{"compound": "clean NiSi(010) slab (Miller indices referred to the Pnma cell with b shortest)", "system": "surface Ni atom (bonded to 4 Si, and to O of the adsorbate; 0.2 Å above the adsorbate-free surface's top heavy atom) beside intact adsorbed Ti(OiPr)4, adsorbed at an areal density of 0.44/nm²", "method": "RPBE ΔSCF on r2SCAN+rVV10 geometries", "remark": "its lab check passed, but had no case like this; the thin slab distorts; the surface is metastable, as it has a lower form; partly dissociated, with a bond stretched by over 18%", "Ni 2p3/2 BE shift from the substrate signal [eV]": -0.72}